Computed values

gas-phase ligand-exchange reaction WO2Cl2 + SiH(CH3)3 → WH(O)2Cl + SiCl(CH3)3 by PBE0-D3(BJ)//ωB97X-D3(BJ) (remark: not checked against measurements) → H(TS) − H(separated reactants) at 298 K on the singlet (S = 0) surface 64.5 kJ/mol
pristine AlN(10-10), reaction NH2N(CH3)2(g) → NH2* + N(CH3)2* (dissociative adsorption; NH2 goes to the N atom and N(CH3)2 to the Al atom) at two top atoms that face each other across a trough (bare Al and bare N), 1.23 nm² cell by transition-state theory on RPBE//r2SCAN+rVV10 (remark: r2SCAN+rVV10 missed its lab check on barriers) → log10 of the gas-surface reaction rate per available site (s⁻¹) at a reactant partial pressure of 1 Torr and 1100 °C -1.0, log10 of the gas-surface reaction rate per available site (s⁻¹) at a reactant partial pressure of 1 Torr and 1350 °C -0.5, log10 of the gas-surface reaction rate per available site (s⁻¹) at a reactant partial pressure of 1 Torr and 1600 °C -0.1, decadic logarithm of the unimolecular rate constant (s⁻¹) for reaction of the adsorbed complex at 1100 °C 6.9, decadic logarithm of the unimolecular rate constant (s⁻¹) for reaction of the adsorbed complex at 1350 °C 8.1, decadic logarithm of the unimolecular rate constant (s⁻¹) for reaction of the adsorbed complex at 1600 °C 9.1
hydroxylated α-Al<sub>2</sub>O<sub>3</sub>(1-102) surface with 4.1 terminal and 4.1 bridging OH groups per nm², C atom (in C2H6Al; bonded to 3 H and Al, and to Al of the surface) of reacted AlMe3 (split into C2H6Al (on Al and O) and CH3 (on Al)), coverage 0.82 per nm² by r2SCAN ΔSCF on r2SCAN+rVV10 geometries (remark: not checked against measurements; other products may be lower) → C 1s core-level shift (CLS) referenced to C coordinated by 3 H and Al in the free AlMe3 molecule -0.66 eV, initial-state contribution to the C 1s core-level shift relative to C bonded to 3 H and Al in gas-phase AlMe3 0.55 eV, relaxation part of the C 1s core-level binding-energy shift relative to C with 3 H and Al neighbors in isolated gas-phase trimethylaluminum -1.21 eV
otherwise bare Ge(001)-(2×1), reaction SiCl3* → SiCl2* + Cl* (decomposition of an adsorbed fragment; the group's Cl moves to a surface Ge atom that is two bonds from its site, and its Si atom bonds to a surface Ge atom that is two bonds from its site) at the two atoms of one dimer (Ge-SiCl3 and Ge-Cl), 2.56 nm² cell by HSE06-D3(BJ)//r2SCAN+rVV10 (remark: not checked against measurements) → reaction energy for forming the product at the most favorable site found 0.06 eV
reaction [Ge(C<sub>6</sub>H<sub>4</sub>O<sub>2</sub>)<sub>2</sub>(H<sub>2</sub>O)<sub>2</sub>](aq) ⇌ [Ge(C<sub>6</sub>H<sub>4</sub>O<sub>2</sub>)<sub>2</sub>(OH)(H<sub>2</sub>O)]⁻(aq) + H⁺(aq), ligand, in any protonation state: catecholate by PBE0-D3(BJ)/SMD//B3LYP-D4 with no outer waters and a literature proton hydration energy (remark: the same calculation in ωB97M-V/SMD missed its lab check; the method's mean absolute error on like measurements is 4.1 log units) → pKa (25 °C) -0.4
the gas-phase abstraction Ru(MeCp)2 + O → Ru(cyclo[C(CH2)CHCHCHCH])(MeCp) + OH by transition-state theory with Eckart tunneling on r2SCAN-D4//ωB97X-D3(BJ) (remark: not checked against measurements; a lower saddle may exist) → log10 of the high-pressure-limit rate constant (cm³ molecule⁻¹ s⁻¹) at 100 °C -9.2, log10 of the high-pressure-limit rate constant (cm³ molecule⁻¹ s⁻¹) at 200 °C -9.2, log10 of the high-pressure-limit rate constant (cm³ molecule⁻¹ s⁻¹) at 300 °C -9.2, log10 of the high-pressure-limit rate constant (cm³ molecule⁻¹ s⁻¹) at 400 °C -9.2
gaseous ZrF4(OMe2), name: (dimethyl ether)tetrafluorozirconium by G0W0@ωB97X-D3(BJ)//ωB97X-D3(BJ) (remark: not checked against measurements) → binding energy of occupied level 1 counted down from the HOMO, degenerate levels counted once 12.1 eV, binding energy of occupied level 2 counted down from the HOMO, degenerate levels counted once 13.8 eV, binding energy of occupied level 3 counted down from the HOMO, degenerate levels counted once 14.1 eV, binding energy of occupied level 4 counted down from the HOMO, degenerate levels counted once 14.4 eV, binding energy of occupied level 5 counted down from the HOMO, degenerate levels counted once 14.8 eV, binding energy of occupied level 6 counted down from the HOMO, degenerate levels counted once 15.2 eV
step CH<sub>3</sub>OH* → CH<sub>3</sub>O* + H* on hfac-precovered Ru(0001) (1.3 hfac/nm²), 1.59 nm² cell, hfac: hexafluoroacetylacetonate by optB88-vdW//rev-vdW-DF2 (remark: the same calculation in rev-vdW-DF2 missed its lab check on clean surfaces' barriers; the barrier may be too high, as the path starts above the reactants' lowest state) → energy barrier for the surface reaction from the adsorbed initial state 1.17 eV, reverse E<sub>a</sub> relative to isolated adsorbed products 1.58 eV
bare GaN (10-10) substrate, surface Ga atom (bonded to 3 N, and to I of the adsorbate; level with the adsorbate-free surface's top heavy atom) beside reacted SiH2I2 (split into H2ISi (on Ga and N) and I (on Ga)), coverage 1.01 per nm² by r2SCAN ΔSCF on r2SCAN+rVV10 geometries (remark: its lab check passed, but had no case like this; other products may be lower) → Ga 2p3/2 core-level shift with respect to the substrate line 0.89 eV, Ga 2p3/2 XPS shift due to initial-state effects, measured from the substrate's own peak 0.89 eV, ΔBE_final(Ga 2p3/2) vs. substrate peak 0.00 eV
ZnSe (zinc monoselenide) (F-43m), in shear on (111) along [1-10], other stresses relaxed by HSE06 on r2SCAN geometries (remark: on a coarse k-mesh that may miss the band edges) → E<sub>g</sub> at σ<sub>max</sub>(r2SCAN) 1.65 eV
ZnInGaO<sub>4</sub> (IGZO) (R3m), Ta substitutional on Zn, ordered model, charge +3 by HSE06 (partly with r2SCAN force constants) + T-matrix (remark: not checked against measurements; the defect's scattering is probably a little low; a charged defect's resonance can depend on the cell's size; the real, disordered material conducts heat much less well) → frequency of the lowest phonon-scattering resonance, sharp or broad, determined from scattering phase shifts 1.9 THz
In-Ga-Zn oxide (amorphous, 5:1:3 metal atomic ratio), Ga atom (bonded to 4 O at 1.80 to 1.90 Å), defect-free, quenched sample 6 by HSE06 on r2SCAN geometries (remark: such values missed their lab check; a learned potential made the glass) → nuclear quadrupole coupling constant C_Q of ⁷¹Ga -21.2 MHz
F in place of one Ni atom 5.2 Å below the ferromagnetic Ni(100) surface by RPBE on rescaled rev-vdW-DF2 geometries (remark: the same calculation in rev-vdW-DF2 missed its lab check on pure metals) → substitutional defect formation energy E<sub>f</sub> (F source: gaseous HF − ½ H<sub>2</sub>, Ni sink: ferromagnetic solid Ni) 3.21 eV
B4C (Cm), interstitial K by r2SCAN (remark: may be far off, from a poor partition) → Bader charge on K for defect charge state q = +1 0.60 e, Bader charge on K for defect charge state q = 0 0.60 e
TiSi<sub>2</sub> (titanium disilicide) (Fddd), C54 structure, axes b < a < c, in hydrostatic tension by r2SCAN (remark: not checked against measurements; in r2SCAN an instability sets in before the peak; the crystal gives way abruptly) → ideal hydrostatic tensile strength (first maximum of the true stress) 20.8 GPa, mean linear engineering strain corresponding to the ideal strength 9 %
one Ar guest atom on free-standing monolayer 1H-MoS<sub>2</sub> with a top-and-bottom pair of V_S (closest possible) by rev-vdW-DF2 on r2SCAN+rVV10 geometries (remark: r2SCAN+rVV10 missed its lab check on the few such cases measured; bonds of the sheet break open; new bonds form within the sheet; partly strain, at r2SCAN+rVV10's lattice constant) → saddle-point energy for passage through the sheet, referenced to the gas phase 6.16 eV, E<sub>a</sub> for membrane permeation (from the physisorbed state) 6.29 eV
homogeneous gas reaction SiH<sub>2</sub>I<sub>2</sub> + SiHCl → SiH<sub>2</sub>ISiHClI (bond insertion) by ωB97X-D3(BJ) → Si–I interatomic distance for the bond that reacts in the first reactant 2.41 Å, Si-I Mayer BO (reacting bond, reactant 1) 1.18, q<sub>Hirshfeld</sub>(Si) in the first reactant 0.24 e
vapor-phase ligand metathesis of Co(CH<sub>2</sub>CHCH<sub>2</sub>)(CO)<sub>3</sub> with SiH<sub>2</sub>I<sub>2</sub> giving CoI(CO)<sub>3</sub> and SiH<sub>2</sub>ICH<sub>2</sub>CHCH<sub>2</sub> by ωB97M-V//ωB97X-D3(BJ) (remark: not checked against measurements) → TS enthalpy relative to isolated reactants (triplet surface, T = 298 K) 102.5 kJ/mol
amorphous-phase SnO<sub>2</sub>, one He atom, at one cell's bottleneck, in a ring of 5 Sn and 5 O atoms, centred 1.83 Å from the nearest atom of the undisturbed glass, closest contact He to O 2.13 Å, at the transition state by r2SCAN+rVV10 (remark: a learned potential made the glass) → He Bader charge -0.04 e, largest atomic displacement u<sub>max</sub> (glass atoms only) 0.34 Å, energy cost of deforming the glass 0.24 eV
Si<sub>2</sub>H<sub>6</sub> adsorbed on Si-terminated IrSi(011) (axes b < a < c) precovered with 7.6 Si per nm², 1.57 nm² cell by rev-vdW-DF2 → q<sub>ads</sub> (Bader) -0.05 e, Δφ on adsorption -0.05 eV, ω<sub>max</sub> of the adsorbate (harmonic) 2157 cm^-1
zinc-blende boron monophosphide, Ba substitutional on B by HSE06 (remark: not checked against measurements) → ZPL position for hole capture by a center of charge -1 1.14 eV
AlP (F-43m) with Ge on 1.56% of the P sites (3.8×10²⁰ cm⁻³), periodic array of neutral dopants, at the undoped r2SCAN lattice, site symmetry 3m, no spin-orbit coupling by TASK on r2SCAN geometries (remark: not checked against measurements; another form is close in energy, and other methods may prefer it; the valence band edge is ill-defined) → calculated majority-channel Ge p gap-level centroid, E − E<sub>VBM</sub> 0.01 eV, calculated lowest energy of the majority-spin Ge p-like state in the forbidden gap, measured from the valence-band maximum -0.22 eV, calculated E<sub>top</sub>(Ge p, majority spin, in gap) − E<sub>VBM</sub> 0.19 eV, fractional occupation of the in-gap Ge p level in the majority spin channel 100 %, Ge-projected weight of the majority-spin Ge p level within the bandgap 28 %
pre-reactive complex for the protonolysis reaction RhF<sub>6</sub> + CH<sub>3</sub>CH<sub>2</sub>OH → Rh(CH<sub>3</sub>CH<sub>2</sub>O)F<sub>5</sub> + HF in the gas phase, quartet by ωB97M-V//ωB97X-D3(BJ) (remark: not checked against measurements) → enthalpy relative to the separated reactants at 298 K -166.9 kJ/mol
gas-phase dissociation Ta(CH2SiMe3)Cl4⁺ → Ta(CH2SiMe3)Cl3⁺ + Cl by ωB97M-V//ωB97X-D3(BJ) (remark: not checked against measurements; the ion is at best metastable) → D(0 K) 1.21 eV
monoclinic zirconium(IV) oxide (P2<sub>1</sub>/c), defect pair of an Y substitutional on Zr and the H interstitial, charge +1, spin 1/2, about C1 symmetry, nucleus: Y with 7 O at 2.16 to 2.47 Å, part of the defect, 2.47 Å from the atom with the most spin by DD-PBE0 on HSE06 geometries (remark: a lower, rearranged state exists; the isotropic part lacks core polarization) → isotropic hyperfine constant a of yttrium-89 -0.46 MHz, anisotropic ⁸⁹Y hyperfine parameter b (A∥ = a + 2b) -1.97 MHz
reaction Ru(CO)4* → Ru(CO)3* + CO* on Ru/Si-terminated CsCl-type RuSi(110) precovered with 10.3 H per nm², 0.97 nm² cell by harmonic transition-state theory on r2SCAN+rVV10//rev-vdW-DF2 (remark: the same calculation in rev-vdW-DF2 missed its lab check on clean surfaces' barriers; the layer rearranges into a higher form than its reference, and a lower one may exist; only an estimate, as no saddle converged; may be too fast, as any rise to the separated fragments isn't counted) → log10 of the reactive sticking coefficient at 300 °C, neglecting site blocking by the layer 0.0
(-111) facet of monoclinic HfO<sub>2</sub> with an added HF loading of 0.8 per nm² on the formerly bare surface, recoil ejection of Hf from the surface, kick along the outward normal to the Hf atom, which has 6 Hf-O and 1 Hf-F bonds to the surface and lies 1.71 Å below the highest atom, 1.31 nm² cell at 0 K, one trajectory after a recoil of 25.3 eV, the departing fragment being the kicked atoms with any ligands that hung on them, less any that have broken away by r2SCAN molecular dynamics → peak force opposing the fragment's departure 9.10 eV/Å, Δz of the departing fragment at the maximum restoring force 2.22 Å
In-Ga-O in the amorphous phase (In:Ga at. ratio 1:2), O atom (bonded to 2 In and 1 Ga; 2.13 Å from the defect) at an O vacancy with two H 3.5 and 4.1 Å away (charge 0; as two H on metals; the missing O was bonded to 1 In and 2 Ga; the metals nearest to the vacant site are Ga at 2.0 Å, In at 2.0 Å, Ga at 2.3 Å, In at 3.0 Å and In at 3.5 Å) by r2SCAN (remark: not checked against measurements; a learned potential made the glass; with the core hole its sign may differ) → initial-state O 1s core-level binding energy shift relative to the O average in the defect-free film -0.14 eV, initial-state O 1s core-level binding energy shift relative to the same atom in the defect-free structure 0.00 eV
4H-carborundum (P6<sub>3</sub>mc), defect pair of a B substitutional on Si and a Ge substitutional on Si, 4H polytype, charge 0, spin 1/2, on the hexagonal site of Si and the hexagonal site of Si, about C1 symmetry, nucleus: C with 4 Si at 1.89 to 1.90 Å, 2.96 Å from the atom with the most spin by r2SCAN on HSE06 geometries → spin density integrated over the atom's Voronoi cell 0.058 electrons
one excess Au atom in hydrogenated a-SiN at 20 at.% H, charge +2, Fermi level at mid-gap, mean over cells' lowest sites by DD-PBE0 on r2SCAN geometries (remark: not checked against measurements; the glass is a bond-switching model; an electronic state is unsure; charge or spin leaves the guest in some cells; the guest binds to a flaw of the glass in some cells) → incorporation energy relative to an isolated Au atom 1.03 eV
homogeneous gas reaction NiCl<sub>2</sub> + SiF<sub>2</sub> → Ni(SiClF<sub>2</sub>)Cl (bond insertion) by PW6B95-D3(BJ)//ωB97X-D3(BJ) (remark: the same calculation in ωB97M-V missed its lab check on activation energies; spin-contaminated) → H(TS) − H(separated reactants) at 298 K on the singlet (S = 0) surface 11.1 kJ/mol
(11-20) 180° domain wall in wurtzite Al<sub>0.750</sub>Lu<sub>0.250</sub>N, the armchair inversion boundary, one random arrangement of 240 sites by r2SCAN on r2SCAN+rVV10 geometries (remark: not checked against measurements) → domain wall energy per unit area 254 mJ/m², mean E<sub>b</sub> for domain wall motion by one step, wall kept flat 198 mJ/m²